formula	method	shortest film–substrate distance [angstrom]	interface dipole potential [eV]
TiSi2 (111) (Fddd) on top of monoclinic In6S7 (001)	r2SCAN+rVV10	2.19	-0.394
Fm-3m Au(111) on P3121 BaZnO2(0001)	r2SCAN+rVV10	2.19	0.981